HSE06 on r2SCAN geometries gives an O atom (bonded to 2 Ga and 1 Zn; to 2 Ga and 2 Zn without the defect; 3.65 Å from the defect) at an O vacancy holding two H (charge +2; as one H on metal and a hydroxyl; the missing O was bonded to 3 Ga; nearest metals Ga at 1.6 Å, Ga at 2.1 Å, Ga at 2.7 Å, Ga at 2.9 Å and In at 3.4 Å) in a-InGaZnO<sub>4</sub> (cooling rate 3 K/ps) (remark: such values missed their lab check; a learned potential made the glass; includes a lasting rearrangement of the glass) a nuclear quadrupole coupling constant C_Q of ¹⁷O of 5.94 MHz.